Simulation summary

Formula	Symmetry	Case	Theory	Result
Hf₂CN	C2, monoclinic	biaxially strained by +2.25% in the (001) plane, cell otherwise fixed	PET-OMAD-S (machine-learned potential)	strain energy per atom 20.68 meV atom⁻¹; mean in-plane stress σ∥ (positive = tensile) 11.99 GPa
orthorhombic GdScO₃	-	uniaxially strained by -3% along [100]	PET-OMat-S (machine-learned potential)	strain energy per atom 8.405 meV atom⁻¹; σ (uniaxial, tension positive) -6.904 GPa
SnZrSe₂Te₂	-	nanosheet, biaxial strain ε∥ = +1.2%	PET-OMAD-S (machine-learned potential)	strain energy per atom 2.253 meV atom⁻¹; mean in-plane 2D stress (positive = tensile) 0.668 N/m
ordered InP₀.₅As₀.₅	P4̄m2, tetragonal	ε_biax = -1% in the (110) plane	GGA-PBE	strain energy per atom 1.249 meV atom⁻¹; mean in-plane stress σ∥ (positive = tensile) -0.752 GPa
ordered AlAs₀.₈Sb₀.₂	R3m, rhombohedral	ε = +1.6% along [0001], all other strain components zero	PET-OMat-S (machine-learned potential)	strain energy per atom 2.555 meV atom⁻¹; σ (uniaxial, tension positive) 2.020 GPa
K₄InTaCl₁₂	R3̄m, rhombohedral	ε_biax = +3% in the (0001) plane	PET-OMAD-S+D3(BJ) (machine-learned potential)	strain energy per atom 4.377 meV atom⁻¹; mean in-plane stress σ∥ (positive = tensile) 0.815 GPa
Ga₃Al₃NAs₅	Pmm2, orthorhombic	ε_biax = +1.6% in the (001) plane	MACE-MPA-0 (machine-learned potential)	strain energy per atom 2.844 meV atom⁻¹; mean in-plane stress σ∥ (positive = tensile) 1.330 GPa
orthorhombic tridymite (SiO₂)	C222₁, orthorhombic	ε = +1.5% along [100], all other strain components zero	WC	strain energy per atom 0.630 meV atom⁻¹; σ (uniaxial, tension positive) 0.941 GPa